At the LDA level, orthorhombic CsNa2TaSe2S2 (Fmm2) (remark: doubtful: it includes the strain energy of another functional's geometry) shows a ΔE_mix vs. I-42m CsNa2TaS4 and I-42m CsNa2TaSe4 of -7.300 meV per atom.